DFT results

| compound | symmetry | system | functional | remark | lattice thermal conductivity along the a axis within a single 100 nm grain [W m-1 K-1] | lattice thermal conductivity along the b axis within a single 100 nm grain [W m-1 K-1] | lattice thermal conductivity κ_L of an individual 100 nm crystallite along the c axis [W m-1 K-1] |
|---|---|---|---|---|---|---|---|
| SnRhCuSe4 | Imma, orthorhombic | T = 600 K | r2SCAN | - | 1.5 | 1.7 | 1.4 |
| ErSeO3F | P21/c, monoclinic | T = 600 K | r2SCAN | - | 1.7 | 1.4 | 1.3 |
| Fe12O13 | P1, triclinic | T = 300 K | r2SCAN+U | - | 3.5 | 3.3 | 3.2 |
| PdSnS | Pca21 | at 600 K | r2SCAN | - | 3.4 | 2.7 | 3.9 |
| NiSr2SbO6 | I4/m, tetragonal | T = 300 K | r2SCAN+U | - | 2.9 | 2.9 | 2.8 |
| TiZnGd2O6 | P21/c, monoclinic | T = 600 K | r2SCAN | - | 1.8 | 1.7 | 1.8 |
| CaIr(BO3)2 | R-3 | at 600 K | r2SCAN | - | 5.5 | 5.5 | 2.1 |
| In3AsSe3 | Pmn21 | at 600 K | r2SCAN+rVV10 | - | 1.4 | 0.52 | 0.64 |
| MnRb2Te2 | Ibam, orthorhombic | T = 300 K | r2SCAN+rVV10 | - | 0.52 | 0.47 | 1.0 |
| In2CuS4 | I-4, tetragonal | T = 300 K | r2SCAN | metallic, and in good metals electrons carry most of the heat; the lattice part leaves out scattering by electrons, so may be too high | 2.1 | 2.1 | 2.8 |
| Ga2TeS2 | Cc, monoclinic | T = 300 K | r2SCAN+rVV10 | - | 2.3 | 1.9 | 3.1 |
| CaCrO5As | C2/c, monoclinic | T = 600 K | r2SCAN+U | - | 2.3 | 2.1 | 2.4 |
| Al2MnSe2S2 | C2, monoclinic | T = 600 K | r2SCAN | - | 2.1 | 2.6 | 2.2 |
| Zr3Pt4Sb4 | I-42m | at 600 K | r2SCAN | - | 2.6 | 2.6 | 2.3 |
| MnSbO4 | Cmmm, orthorhombic | T = 600 K | r2SCAN+U | - | 9.8 | 3.7 | 22 |
| BeZn3Se4 | I-42m, tetragonal | T = 300 K | r2SCAN | - | 6.6 | 6.6 | 5.7 |
| Ba4Nb2WO12 | R3m | at 600 K | r2SCAN | - | 1.6 | 1.6 | 1.0 |
| La2MgZrO6 | P21/c | at 600 K | r2SCAN | - | 1.8 | 1.6 | 1.8 |
| PtMgBa3O6 | R-3c, rhombohedral | T = 300 K | r2SCAN | - | 2.8 | 2.8 | 4.8 |
| Ga5CuS8 | P-42m, tetragonal | T = 300 K | r2SCAN | - | 5.1 | 5.1 | 2.8 |
| NdRbSe2 | R-3m, rhombohedral | T = 300 K | r2SCAN+rVV10 | - | 3.0 | 3.0 | 1.5 |
| CrBe2 | P63/mmc | at 300 K | r2SCAN | - | 19 | 19 | 24 |
| RuK2Cs2O4 | C2/m, monoclinic | T = 300 K | r2SCAN | - | 0.90 | 1.3 | 0.88 |
| SnZnCu2SeS3 | P1, triclinic | T = 300 K | r2SCAN | - | 3.2 | 3.0 | 3.1 |
| titanium(III) chloride (TiCl3) | C2/c, monoclinic | T = 300 K | r2SCAN+U+rVV10 | - | 3.1 | 3.1 | 0.64 |
| CdMgSe2 | R3m, rhombohedral | T = 300 K | r2SCAN+rVV10 | - | 4.8 | 4.8 | 2.9 |
| RhGaSe3 | Pnma, orthorhombic | T = 600 K | r2SCAN+rVV10 | - | 1.3 | 7.1 | 1.5 |
| MgSrSe2 | R-3m, rhombohedral | T = 300 K | r2SCAN+rVV10 | - | 2.7 | 2.7 | 3.7 |
| SbO2F | C2/c, monoclinic | T = 600 K | r2SCAN | - | 6.2 | 6.3 | 9.1 |
| lithium strontium aluminum fluoride (LiSAF) | - | T = 300 K | r2SCAN | - | 1.9 | 1.9 | 2.1 |
| CaRb2P2O6 | R-3m, rhombohedral | T = 600 K | r2SCAN | - | 1.2 | 1.2 | 1.1 |
| Al4CON2 | I-42m | at 600 K | r2SCAN | - | 26 | 26 | 25 |